* hexagonal Be (0001) on anti-K2NiF4-type Ca₄Bi₂O (001): r2SCAN+rVV10 (remark: this method failed a lab check: work of separation) work of separation 1.01 J/m2
* P3121 BaZnO2(01-12) on F-43m LiAlSi(110): r2SCAN+rVV10 work of separation 1.48 J/m2, closest atomic contact across the interface 1.70 Å, dipole potential step across the interface -1.08 eV
* TaN (101̄0) (P6̄m2) on hexagonal CaAgP (101̄0): r2SCAN+rVV10 (remark: this method failed a lab check: work of separation) work of separation 1.42 J/m2
* Fm-3m Al(111) on P-3m1 La2O2Se(0001), fit 3: r2SCAN+rVV10 (remark: this method failed a lab check: work of separation) work of separation 1.00 J/m2